GGA-PBEsol gives Lu6ZnGeC2 [P4/mmm] an enthalpy of formation of -0.51 eV/atom.